Simulation summary

LAK predicts that Pb4GeSn3 (P2) (-1% uniaxial strain along [001]) has an average DOS within approximately ±0.2 eV of the Fermi level of 0.140 states/eV per atom.

PBEsol gives PbRu3O8 (C2/m) an E_f of -1.07 eV per atom.